DFT results

crystal & symmetry & case & theory & remark & result \\
\hline
PbZnS2 & P3m1 & - & PET-MAD-S 1.6 (machine-learned potential) & - & heat of formation -0.69 eV/atom \\
tetragonal Ba2 Cu1 In1 O3 S1 & P4/nmm & under +3% shear between [110] and [001] & DFT-PBEsol & - & photon energy at which the absorption coefficient reaches 10 μm⁻¹ 2.542 eV; reflectivity R(λ = 589 nm) 21.35 %; refractive index at 589 nm 2.698; imaginary refractive index (589 nm) 0.216; refractive index at 193 nm 2.585; imaginary refractive index (193 nm) 1.686 \\
orthorhombic Bi1 Pd5 & Cmme & - & MACE-MPA-0 (machine-learned potential) & - & bulk modulus B0 139 GPa \\
SrIn2O4 & C2/m & - & r²SCAN+D3(BJ) & - & directionally averaged hole effective mass (harmonic mean) 1.648 m_e \\
monoclinic Cd1 Cu2 S2 Se2 Si1 & C2 & under +0.75% shear between [100] and [010] & PBEsol+D3(BJ) & - & electron effective mass m* 0.11 m_e \\
trigonal Re1 S7 Te1 W3 & P3m1 & - & rVV10 & - & heat of formation -0.61 eV/atom \\
cubic Bi1 Rh1 Se1 & P2_13 & pressurized to 3 GPa & TASK & doubtful: the result may have an error that comes from the set-up or the analysis & electron effective mass m* 0.66 m_e \\
rhombohedral BN & - & under +3% shear between [1-100] and [11-20] & SCAN & - & electron effective mass m* 0.49 m_e \\
tetragonal Ba3 Ge1 Hf1 O7 & I4mm & - & MACE-MPA-0 (machine-learned potential) & - & heat of formation -2.87 eV/atom \\
tetragonal O5 Ti4 & I4/m & -1% equibiaxial strain in (001) & DFT (LDA) & - & calculated band gap 0.00 eV \\
rhombohedral Mg1 Pb4 Se3 Te2 & R-3m & - & r²SCAN+rVV10 & - & average volume per atom 29.2 Å³ per atom \\
cubic Co1 Mn2 Sn1 & F-43m & pressurized to 20 GPa & DFT (LDA) & - & average volume per atom 11.5 Å³ per atom \\